crystal & symmetry & observed & theory & result \\
\hline
Ba$_3$La(BO$_3$)$_3$ & R-3 & - & PBE0 & theoretical smallest direct band-gap energy E$_g$,dir 6.83 eV; theoretical E$_g$^SOC 6.82 eV; density 4.96 g/cc; decomposition energy ΔE$_d$ (compound minus competing phases) 4 meV atom⁻¹ \\
GaAsO4 & I41md & - & HSE & theoretical smallest direct band-gap energy E$_g$,dir 2.38 eV \\
BaO & P63/mmc & BaO (NaCl type, Fm-3m): smallest direct gap = 3.98 eV (single crystal, 2 K, direct gap at X point); BaO (halite, Fm-3m): density = 6.09 g/cm³ (calculated from molar volume) & HSE & theoretical smallest direct band-gap energy E$_g$,dir 3.51 eV; density 5.16 g/cc; decomposition energy ΔE$_d$ (compound minus competing phases) 14 meV atom⁻¹ \\
Li$_2$TiS$_3$ & R-3 & - & HSE & theoretical smallest direct band-gap energy E$_g$,dir 2.01 eV \\
Ba$_2$InSb$_3$Te & Cm & - & HSE & theoretical smallest direct band-gap energy E$_g$,dir 0.48 eV \\
CdTe2 & Pbca & - & HSE & theoretical smallest direct band-gap energy E$_g$,dir 0.99 eV \\
MgBe2Sc2Ti2O10 & P21/c & - & HSE & theoretical smallest direct band-gap energy E$_g$,dir 4.97 eV \\
NaGe3O & R-3m & - & HSE & theoretical smallest direct band-gap energy E$_g$,dir 0.62 eV \\
CaCo$_2$O$_4$ & Fd-3m & - & HSE & theoretical smallest direct band-gap energy E$_g$,dir 4.29 eV \\
CsAlO$_2$ & Cmce & - & r²SCAN & theoretical smallest direct band-gap energy E$_g$,dir 4.67 eV \\
AgBiO2 & Pca21 & - & HSE & theoretical smallest direct band-gap energy E$_g$,dir 2.03 eV \\
Ca$_3$Mg$_6$Ge$_2$Si$_3$ & P6$_3$/m & - & HSE & theoretical smallest direct band-gap energy E$_g$,dir 0.74 eV \\
HgV2O6 & C2/m & - & r2SCANh & theoretical smallest direct band-gap energy E$_g$,dir 3.75 eV; density 5.41 g/cc; decomposition energy ΔE$_d$ (compound minus competing phases) -18 meV atom⁻¹ \\
LiGaSi7P2 & P3m1 & - & HSE & theoretical smallest direct band-gap energy E$_g$,dir 0.43 eV; density 2.54 g/cc; decomposition energy ΔE$_d$ (compound minus competing phases) 72 meV atom⁻¹ \\
ZrGeO$_4$ & I4$_1$/a & - & r2SCAN+rVV10 & theoretical smallest direct band-gap energy E$_g$,dir 4.74 eV \\
Fe2Se3S & P21 & - & HSE & theoretical smallest direct band-gap energy E$_g$,dir 2.18 eV \\